DFT results

At the r²SCAN+rVV10 level, Ba3Ta2Se9 in P21/c shows an atomisation energy per atom of 4.92 eV per atom. At the r²SCAN level, CsYHgSe3 in Cmcm shows an atomisation energy per atom of 3.60 eV per atom. At the r²SCAN+rVV10 level, BaCuTeF in P4/nmm shows an atomisation energy per atom of 4.60 eV per atom. According to r²SCAN+rVV10, Na2In2GeSe6 in Cc has an atomisation energy per atom of 3.35 eV per atom. In the lab, InCl3 (C2/m) shows a cohesive energy of 2.92 eV per atom (heats of formation). According to RPA, InCl3 in C2/m (on the r2SCAN+rVV10 structure) has an atomisation energy per atom of 2.82 eV per atom. According to r²SCAN, BaSn₂S₅ in Pccn has an atomisation energy per atom of 3.91 eV per atom. According to r²SCAN+rVV10, wurtzite-stannite Cu₂MgSiS₄ has an atomisation energy per atom of 4.25 eV per atom. According to r²SCAN+rVV10, L12 LiAl₃ has an atomisation energy per atom of 3.29 eV per atom. At the r²SCAN+rVV10 level, KSbSe₂ in P1̄ shows an atomisation energy per atom of 3.09 eV per atom. At the r²SCAN level, C15 yttrium dialuminide shows an atomisation energy per atom of 4.36 eV per atom. At the r²SCAN+rVV10 level, AgAsSe₂ in R3̄m shows an atomisation energy per atom of 3.01 eV per atom. According to r²SCAN, ceria (cerium(IV) oxide) has an atomisation energy per atom of 6.92 eV per atom. At the r²SCAN level, rock-salt uranium(II) oxide shows an atomisation energy per atom of 6.76 eV per atom. According to r²SCAN+rVV10, Hg₃AsS₄Cl in P6₃mc has an atomisation energy per atom of 2.44 eV per atom. According to r²SCAN, PtHg in P4/mmm has an atomisation energy per atom of 3.07 eV per atom. According to r²SCAN, chalcopyrite copper thiogallate in I4̄2d has an atomisation energy per atom of 3.87 eV per atom.